Simulation summary

Task: estimate the r2SCAN+U result for Sr₄MgFe₃O₁₂ [Im-3m].
Answer: magnetic moment 0.6 μB/atom